Computed values

formula; space group; case; functional; remark; directionally averaged hole effective mass (harmonic mean) [mₑ]
Sn2Mg2SbPAs2; P1; superlattice with a 1 + 1 repeat; SCAN; -; 0.171
chalcopyrite magnesium silicon phosphide; -; -; SCAN+rVV10; -; 0.371
copper(I) dicyanamide; Cmcm; -; r²SCAN+D3(BJ); doubtful; 1.015
BiYO3; P3m1; superlattice with a 1 + 1 repeat; MS1; -; 0.622
Cd2ScLaCs2S6; C2/m; superlattice with a 1 + 1 repeat; r2SCAN meta-GGA; doubtful: two programs disagree under PBEsol; 1.284
InKO2; P63/mmc; -; MGGAC; doubtful; 1.814
HgMgCd4Se4Te2; Pmn21; superlattice with a 2 + 2 repeat; PBEsol+D3; -; 0.168
CsScCdS3; Cmcm; -; GGA-PBEsol; doubtful: two programs disagree under PBEsol; 0.578
Mg2SiGeO6; C2/m; superlattice with a 1 + 1 repeat; r2SCAN meta-GGA; -; 1.211
Sc2SeSF2; Pmm2; superlattice with a 3 + 3 repeat; HISS+SOC; -; 0.489
SrNa2SeS; P-3m1; superlattice with a 2 + 2 repeat; HSE06 hybrid DFT; -; 0.758
Sn2PbS2Se; Cmc21; -; r2SCAN meta-GGA; -; 0.366